Crystal; Symmetry; Case; Theory; Lattice parameter a [Å]; Length of lattice vector c [Å]; Mean dopant–neighbour distance over the 8 closest atoms [Å]; Volumetric strain based on volume per atom [%]
tetragonal RhCuAl2; P4/mmm; Hg_Al, 1 of 16 replaced; DFT (PBEsol); 2.974; 5.999; 2.708; 1.643